DFT results

Within r2SCAN meta-GGA, the (101) CuO surface (space group P4_2/mmc) (15.1 Å film) is found to have a near-Fermi-level density of states (DOS, window half-width ≈ 0.2 eV) of 0.568 states/eV per atom.
the (100) D022 TiAl3 surface (9.5 Å film) was studied in DFT (PBE), where its near-Fermi-level density of states (DOS, window half-width ≈ 0.2 eV) equals 0.703 states/eV per atom.
Within DFT-LDA, a sheet of WTe2 (space group Pmn21) (1 layer) is found to have a near-Fermi-level density of states (DOS, window half-width ≈ 0.2 eV) of 0.165 states/eV per atom.
the (010) FeCoB2 surface (space group Pmc2_1) (11.8 Å film) was studied in DFT-LDA, where its near-Fermi-level density of states (DOS, window half-width ≈ 0.2 eV) equals 0.841 states/eV per atom, its spin polarization ratio near the Fermi energy equals -37.33 % and its maximum spin magnetic moment on a single atom equals 1.993 μ_B.
B2 YCu was studied in DFT (PBEsol), where its near-Fermi-level density of states (DOS, window half-width ≈ 0.2 eV) equals 0.567 states/eV per atom and its avg. Fermi velocity vF equals 5.972 10⁵ m/s.
TiMo (space group C2/m) was studied in DFT-LDA, where its near-Fermi-level density of states (DOS, window half-width ≈ 0.2 eV) equals 1.366 states/eV per atom.
the (001) ordered Zr0.5Ti0.5Si2 surface (space group P2/c) (8.5 Å film) was studied in DFT (PBEsol), where its near-Fermi-level density of states (DOS, window half-width ≈ 0.2 eV) equals 0.555 states/eV per atom.
Within r2SCAN meta-GGA, the (111) surface of Au (space group Fm-3m) (21.2 Å film) is found to have a near-Fermi-level density of states (DOS, window half-width ≈ 0.2 eV) of 0.279 states/eV per atom.
A freestanding sheet of 1T-TaS2 (3 layers) was studied in r2SCAN+D3(BJ), where its near-Fermi-level density of states (DOS, window half-width ≈ 0.2 eV) equals 0.517 states/eV per atom.
Within DFT (PBEsol), the (11-20) surface of CaMgSi (space group P-6m2) (4.6 Å film) is found to have a near-Fermi-level density of states (DOS, window half-width ≈ 0.2 eV) of 0.605 states/eV per atom.
Within DFT (PBEsol), the (100) surface of Ti2SiGe (space group C2/m) (8.7 Å film) is found to have a near-Fermi-level density of states (DOS, window half-width ≈ 0.2 eV) of 0.739 states/eV per atom.
Within DFT (PBEsol), the (100) Ga3SbS4 surface (space group I4/mmm) (8.1 Å film) (remark: doubtful) is found to have a near-Fermi-level density of states (DOS, window half-width ≈ 0.2 eV) of 0.410 states/eV per atom.
A freestanding sheet of YCl (space group R-3m) (3 layers) was studied in DFT (PBEsol), where its near-Fermi-level density of states (DOS, window half-width ≈ 0.2 eV) equals 1.773 states/eV per atom.
the (11-20) CuPt-ordered In0.5Ga0.5Sb surface (6.7 Å film) was studied in DFT (PBEsol) (remark: doubtful), where its near-Fermi-level density of states (DOS, window half-width ≈ 0.2 eV) equals 0.071 states/eV per atom.
Within DFT (PBE), the (11-20) MoSiC2 surface (space group P3m1) (9.4 Å film) is found to have a near-Fermi-level density of states (DOS, window half-width ≈ 0.2 eV) of 0.397 states/eV per atom.
Within DFT (PBE), a (100)-cut slab of Pd2Ni3 (about 7 Å thick ({211} on the underlying cubic axes)) is found to have a near-Fermi-level density of states (DOS, window half-width ≈ 0.2 eV) of 1.639 states/eV per atom, a spin polarization ratio near the Fermi energy of -81.34 % and a maximum spin magnetic moment on a single atom of 0.844 μ_B.
TiNbGa2 (space group Pmmm) was studied in PW91, where its near-Fermi-level density of states (DOS, window half-width ≈ 0.2 eV) equals 0.493 states/eV per atom and its avg. Fermi velocity vF equals 4.752 10⁵ m/s.
Within DFT (PBEsol), ordered W0.5Mo0.5 (space group Cmmm) is found to have a near-Fermi-level density of states (DOS, window half-width ≈ 0.2 eV) of 0.543 states/eV per atom.
Within DFT (PBEsol), the (110) IrInBi surface (space group F-43m) (4.6 Å film) is found to have a near-Fermi-level density of states (DOS, window half-width ≈ 0.2 eV) of 0.632 states/eV per atom.
the (11-20) Ag2In surface (space group R3m) (9.1 Å film) was studied in r2SCAN meta-GGA (remark: doubtful), where its near-Fermi-level density of states (DOS, window half-width ≈ 0.2 eV) equals 0.328 states/eV per atom.
The (100) surface of Ti2GeSi3 (space group C2) (8.4 Å film) was studied in DFT-LDA, where its near-Fermi-level density of states (DOS, window half-width ≈ 0.2 eV) equals 0.522 states/eV per atom.
NbMo5 (space group P2/m) was studied in DFT (PBE), where its near-Fermi-level density of states (DOS, window half-width ≈ 0.2 eV) equals 0.527 states/eV per atom, its VRH shear modulus G equals 107.8 GPa, its modulus of elasticity (Hill average) equals 281.8 GPa, its Voigt-Reuss-Hill Poisson ratio ν_VRH equals 0.308, its longitudinal wave velocity of the polycrystalline aggregate equals 6.282 km/s and its polycrystalline shear wave velocity equals 3.311 km/s.
A (111)-cut slab of Fe3Pt (about 11 Å thick, with Ru for the outermost Fe) was studied in revPBE, where its near-Fermi-level density of states (DOS, window half-width ≈ 0.2 eV) equals 1.319 states/eV per atom, its spin polarization ratio near the Fermi energy equals 5.87 % and its maximum spin magnetic moment on a single atom equals 2.684 μ_B.
Within r2SCAN meta-GGA, the (010) TaW surface (space group Cmme) (6.9 Å film) is found to have a near-Fermi-level density of states (DOS, window half-width ≈ 0.2 eV) of 0.925 states/eV per atom.